Compound	Space group	System	lab value	Theory	Calculated E$_g$ [eV]
MnK$_2$Cl$_4$Br$_2$	I4/mmm, #139	-	-	PBEsol+SOC	0.59
TiNb$_2$C$_2$ (titanium niobium carbide)	P4/mbm, #127	-	-	r2SCAN	0.00
Zr-Ru-Fe-Sn compound ZrRuFeSn	F$\bar{4}$3m, #216	-	-	sX-LDA	1.74
Pd-Au-Sn compound Pd$_5$AuSn$_3$	P6$_3$/mcm, #193	at 2.5 GPa	-	HSE06	0.00
HgLi$_2$GeS$_2$Se$_2$	Fmm2, #42	-2% isotropic strain within the (001) plane	-	GLLB-SC	2.37
Ti3MoN4	R-3m	+3% biaxial strain in the (0001) plane, other dimensions held	-	r2SCAN-L	0.00
ZrTiCN	R3m, #160	-	-	HSE06	0.00
Cu4NiSn	C2	on the lattice of Cu4AuSn	-	HSE06	0.00
AcLaTl2Te3Se	C2/m	+0.5% biaxial strain in the (001) plane	-	r2SCAN	1.64
V-Co-Pd compound V$_6$CoPd	Pm$\bar{3}$, #200	-	-	AM05	0.00
In3NP2	P3m1	+0.8% biaxial strain in the (0001) plane	-	HSE06	0.00
Pt$_5$PbP (platinum lead phosphide)	P4/mmm, #123	-2.4% isotropic strain within the (110) plane	-	HSE06	0.00
ordered Mg$_{0.5}$Zn$_{0.5}$S	Cc, #9	-	-	HSE06	3.85
BiNbO$_4$ (bismuth niobium oxide)	Cmc2$_1$, #36	+1.5% isotropic strain within the (001) plane	unstrained BiNbO4 (phase not stated): band gap = 2.6 eV	TASK	3.17
ordered Hg$_{0.2}$Zn$_{0.8}$Te	R3m, #160	ε_[0001] = -1%, uniaxial	-	HSE06	1.34
y-Y$_2$Si$_2$O$_7$	-	+1% isotropic strain within the (010) plane	-	HSE06	7.01
Ir-Mn compound Ir$_4$Mn	C2/m, #12	at 2 GPa	-	vdW-DF-C09	0.00
Ba$_2$MgS$_3$ (barium magnesium sulfide)	P$\bar{3}$m1, #164	-	-	DD-r2SCANH	3.44
LaBiAl$_2$O$_6$ (lanthanum bismuth aluminum oxide)	P4/mmm, #123	-	-	HSE06	4.31
Cu-Zn-Ga compound Cu$_6$ZnGa	P$\bar{6}$m2, #187	-	-	HSE06	0.00
K$_2$TeO$_4$	I4/mmm, #139	-	-	PBEsol	1.20
LaScO (lanthanum scandium oxide)	P4/nmm, #129	-	-	r2SCAN	0.00
EuPd2Si2	P4/nmm	-	-	PBEsol	0.00
AlBN$_2$	Pmm2, #25	at 2 GPa	-	HSE06	3.92